First-principles data

Within r2SCAN+SOC, Hf₄Fe₃Cu in P4/mmm is found to have a magnetic polarization J (spin only) of 0.05 T.